CuIrPt₂Ni₄Al₈ (C2/m, No. 12) by HSE06 => mean atomic volume 12.9 Å3/atom
Hf₂NiAg₃ (P4mm, No. 99), (110) face, slab thickness = 9.7 Å by AM05 (remark: doubtful: it includes the strain energy of another functional's geometry) => specific surface energy 1.70 J/m²
cadmium cyanamide (CdCN₂) (R-3m, No. 166), Sc_Cd, 1-in-13 replacement by optB86b-vdW (remark: doubtful: it includes the strain energy of another functional's geometry) => substitution energy -3.56 eV
hexagonal lanthanum oxysulfide, As_S, biaxial ε_∥ = +3% on (0001), 16.7% As by PBEsol => cell length a 4.141 angstrom, unit-cell edge length c 6.763 angstrom, average distance from the impurity site to the 6 nearest atoms 3.105 angstrom, atomic volume change ΔΩ/Ω_0 1.199 %
Rb₃NaRu₂O₈ (P-3m1, No. 164) by SCAN+rVV10 => largest local magnetic moment (spin contribution) 1.074 μ_B
Ti3NSe (Cmcm), S substituting for Se, 1 in 6 by PBEsol => substitution energy -0.81 eV
Ba₈AuAg₃ (R-3m, No. 166), V_Ba⁰ (next to 3 Ag), cell size N_atoms = 24 by PBEsol => density of states N(E) averaged over approximately E_F ± 0.4 eV 1.091 states/eV per atom
Cs₂CaCd₂Te₄ (C2/m, No. 12), Cdᵢ⁰, cell size N_atoms = 36 by HSE06 => calculated width of the largest electronic gap close to E_F 1.543 eV, calculated ε(lowest unoccupied) − ε(highest occupied) 1.543 eV
CuInSi₂O₆ (R3, No. 146), Cd_Cu, 1-in-4 replacement by HSE06 => calculated ε(lowest unoccupied) − ε(highest occupied) 0.000 eV
TiSn₄S₈Se₂ (C2/m, No. 12), free-standing 2D crystal, 2 ML by r2SCAN+D3(BJ) => average nearest-neighbor distance 2.545 angstrom, distance between the outermost atomic planes 9.240 angstrom, mean spacing of neighbouring layers 6.032 angstrom
Sr₃Ag₉In₂ (C2/m, No. 12), Mg_In, 1-in-4 replacement by PET-OMat-S (machine-learned potential) => substitution energy -0.03 eV
Zn2SeTe (I-42d), (110) surface, 18.6 Å film by Stillinger-Weber (force field) => specific surface energy 0.82 J/m²
RbCrF₆ (R-3, No. 148), (11-20) face, slab thickness = 11.3 Å by MACE-MPA-0+D3(BJ) (machine-learned potential) (remark: doubtful) => specific surface energy 0.16 J/m²
Sc₃Sb₂S (P-3m1, No. 164), (11-20) face, slab thickness = 3.9 Å by PBEsol => density of states N(E) averaged over approximately E_F ± 0.2 eV 0.516 states/eV per atom
Sr₂IrNiO₆ (I4/m, No. 87), K_Sr, 1-in-8 replacement by HISS (remark: doubtful: the cell isn't fully relaxed) => calculated width of the largest electronic gap close to E_F 1.736 eV, calculated ε(lowest unoccupied) − ε(highest occupied) 0.000 eV, total magnetization of the cell 19 μ_B, largest local magnetic moment (spin contribution) 1.790 μ_B
Cs2TlMnCl6 (Fm-3m), (110) surface, 7.5 Å film by PBEsol => largest local magnetic moment (spin contribution) 3.534 μ_B